Calculated properties

Q: What does r2SCAN+rVV10 give for HgFe2Se4 (I-42m) (remark: the magnetic order is undecided)?
A: The site magnetic moment (max.) is 3.44 μB and the saturation magnetisation μ_0M_s is 0.00 T.

Q: What does hybrid DFT (HSE06) give for LiFe2OsO6 (R3)?
A: The cell volume per atom is 10.3 Å3/atom.

Task: estimate the DFT (r2SCAN) result for ZnVS2 (R-3m).
Answer: theoretical lowest direct bandgap 0.85 eV

Q: What does r2SCAN+U give for cobalt orthovanadate (Co3V2O8) (C2/m)?
A: The total magnetic moment per atom is 0.00 μB per atom.

Q: What does hybrid DFT (HSE06) give for cesium metaphosphate (CsPO3) (Pca21)?
A: The theoretical lowest direct bandgap is 6.85 eV.

Task: estimate the DFT (r2SCAN) result for Na2In3Pb (R-3m).
Answer: E_form -0.15 eV/atom

Q: What does r2SCAN+U give for cubic perovskite rubidium manganese trichloride?
A: The E_form is -1.92 eV/atom.
Measurements on RbMnCl3 (hexagonal, hexagonal BaTiO3 type, P63/mmc) find a formation enthalpy of -224.7 kcal/mol (298 K, solution calorimetry).

Q: What does r2SCAN+rVV10 give for NaPd4P2 (R-3m)?
A: The ρ_calc is 7.37 g/cm3, the E_hull (compound itself excluded from the hull) is 127 meV/atom, the crystal binding energy relative to isolated atoms is 4.13 eV/atom and the density of states at the Fermi level is 0.51 per eV per atom.

Task: estimate the DFT (r2SCAN) result for EuOs3Si3 (I4/mmm).
Answer: ρ_calc 12.06 g/cm3, E_hull (compound itself excluded from the hull) 24 meV/atom, crystal binding energy relative to isolated atoms 6.33 eV/atom and density of states at the Fermi level 0.63 per eV per atom

Task: estimate the r2SCAN with spin-orbit coupling result for PbPt2I6 (P-1).
Answer: valence-band-edge spin splitting calculated with r²SCAN 0.000 meV, α_R (VBM, r2SCAN) 0.00 eV Å, CBM spin splitting (r2SCAN) 0.000 meV, α_R (CBM, r2SCAN) 0.00 eV Å and ΔE_valley (VBM, r2SCAN) 0.000 meV

Task: estimate the DFT-PBE result for EuTl3 (Pm-3m).
Answer: ρ_calc 10.76 g/cm3, E_hull (compound itself excluded from the hull) -35 meV/atom, crystal binding energy relative to isolated atoms 2.27 eV/atom and density of states at the Fermi level 0.85 per eV per atom

Task: estimate the DFT-PBE result for LuCu3 (Cmcm) (no spin).
Answer: bulk modulus 100 GPa

Task: estimate the DFT (r2SCAN) result for LiCaGaN2 (P21/c).
Answer: ρ_calc 4.10 g/cm3, E_hull (compound itself excluded from the hull) -42 meV/atom and crystal binding energy relative to isolated atoms 4.08 eV/atom
Experiment gives LiCaGaN2 (monoclinic) a density of 4.042 g/cm³ (173 K, calculated from X-ray cell).

Task: estimate the DFT-PBE result for FeVO2F4 (Pc).
Answer: ρ_calc 3.23 g/cm3 and crystal binding energy relative to isolated atoms 4.94 eV/atom

Q: What does r2SCAN fit to orders, mean field give for Li2MnOSe (I4/mmm) (transition: Néel)?
A: The molecular-field Néel point (fit to ordered spin states) is 354 K.

Task: estimate the DFT (r2SCAN) result for FeRhGe (F-43m).
Answer: site magnetic moment (max.) 3.10 μB, saturation magnetisation μ_0M_s 0.73 T, modulus of the electron spin polarization P(E_F) 100 % and magnetic energy difference ΔE = E_other − E_FM (lowest-energy other order) 146 meV per magnetic atom